DFT results

Li6La2Ag7Au (Pm) was studied in PBEsol, where its volume equals 18.9 Å³ per atom.

Within HSE06, a manganese-on-silver substitution (Mn_Ag) (site 1 of 3) in ordered Ag3Ta0.5Nb0.5Te4 (P-4m2) (site fraction 1/12) is found to have a net spin moment of the cell of 4 μB and a largest spin moment on one atom of 4.239 μB.

A mercury-on-magnesium substitution (Hg_Mg) in MgLa2Cu4Si3 (P-4m2) (site fraction 1/4) was studied in HISS, where its density of states within about 0.4 eV of the Fermi level equals 0.328 states/eV per atom.

Within PBEsol, ordered BaSn0.25Ge0.75O3 (P1) is found to have a hole mass (harmonic mean over directions) of 2.789 m_e and an energy of mixing from BaGeO3 and BaSnO3 in the P212121 structure of 13.34 meV/atom.

Within HISS+SOC, HgSe (Pmmn) is found to have a computed smallest direct gap of 0.547 eV. Experimentally, HgSe (F-43m) has a band gap of 0.0 eV (zero-gap material).

Within PBEsol, CaPt2GaSi (P4/nmm) is found to have a lowest optical phonon at the zone centre (negative if imaginary) of 55.12 cm⁻¹.

ordered PbS0.5Se0.25Te0.25 (R-3m) was studied in HSE06, where its computed smallest direct gap equals 0.934 eV.

The (110) surface of AuCuSn3 (P-1) (7.6 Å film) was studied in MVS, where its work function equals 4.26 eV.